Simulation summary

Compound; Space group; Case; Functional; Theoretical smallest direct gap [eV]
InB2N3; Cm, No. 8; +3% shear strain between [100] and [010]; PBE; 2.509
Sr2ScNbO6; P4/mmm, No. 123; -; LDA; 0.856